WMoS2Te2 (P3m1), neutral Mo vacancy (next to 3 S and 3 Te), 36-atom cell, from the pure elements | rev-vdW-DF2 | E_f: 3.73 eV